Simulation summary

| Compound | Symmetry | Case | Method | (V − V0)/V0 [%] |
|---|---|---|---|---|
| K2AlF6 | P-3m1, No. 164 | under 5 GPa | r²SCAN | -9.816 |
| ordered PtS1.6Se0.4 | P-3m1, No. 164 | under 1 GPa | HSE06+D3 | -4.529 |
| Pb3Zn2STe4 | R3m, No. 160 | under 3 GPa | r²SCAN | -12.48 |
| SrFeAlSe4 | P4/nbm, No. 125 | under 2 GPa | GGA-PBEsol | -5.416 |
| Y8Te3 | R-3m, No. 166 | under 8 GPa | r²SCAN | -13.21 |
| C18H12N2O2 | C2, No. 5 | under 4 GPa | r2SCAN+D3(BJ) | -16.98 |
| borazine (BNH2) | - | under 2 GPa | r2SCAN+D3(BJ) | -12.30 |
| C6H12N3OP | R3m | at 8 GPa | HSE06+D3 | -20.63 |
| Ti4Al2CN | P-31m, No. 162 | under 5 GPa | r²SCAN | -2.975 |
| Zr2S | P6_3/mmc, No. 194 | under 2.5 GPa | r²SCAN | -1.925 |
| ordered Mn3Si1.5Ge0.5 | R3m, No. 160 | under 12 GPa | GGA-PBEsol | -5.468 |
| Mg2Be2ZnTe5 | R3m | at 1 GPa | r²SCAN | -1.639 |
| reidite (ZrSiO4) | I41/a | at 8 GPa | HSE | -2.967 |
| Ga2Al2B3As7 | R3m, No. 160 | under 15 GPa | r²SCAN | -12.03 |
| Sc4RhAu2Ga | R-3m | at 3 GPa | r²SCAN | -2.462 |
| Sn7Si2C3 | P3m1 | at 6 GPa | r²SCAN | -9.011 |
| YNbSe4 | I4_1/a, No. 88 | under 2 GPa | HSE | -3.119 |
| Hf2Ni3CuAl2 | P3m1 | at 6 GPa | r²SCAN | -3.326 |
| CuAlOSe | P4/nmm, No. 129 | under 0.5 GPa | r2SCAN+rVV10 | -0.446 |
| BaMgSeSO8 | R3 | at 10 GPa | HSE | -13.27 |
| Ti5Se4 | I4/m, No. 87 | under 2.5 GPa | r²SCAN | -2.562 |
| LiCa2AgCl6 | R3, No. 146 | under 0.5 GPa | HSE | -1.629 |
| IrCo8 | I4/mmm, No. 139 | under 16 GPa | GGA-PBEsol | -5.596 |
| Hg4Zn2S3Te3 | P3m1, No. 156 | under 1.5 GPa | r²SCAN | -2.723 |
| Ag3Zn2F7 | I4/mmm, No. 139 | under 4 GPa | r²SCAN | -4.065 |
| SrZrN2 | I-42d | at 3 GPa | HSE | -4.056 |
| TlPbGeO3F | P-6m2, No. 187 | under 10 GPa | HSE | -14.92 |
| NiCo6Ag | P4/mmm, No. 123 | under 9 GPa | r²SCAN | -4.540 |
| PbSrTi2O6 | P4/mmm, No. 123 | under 2 GPa | r²SCAN | -1.020 |
| Pb2BiTaO6 | P4/mmm, No. 123 | under 4 GPa | r²SCAN | -2.932 |
| RaCr2Bi2 | I4/mmm, No. 139 | under 1 GPa | r²SCAN | -2.345 |
| CaAg2Se4 | I4_1/a, No. 88 | under 2 GPa | r²SCAN | -4.620 |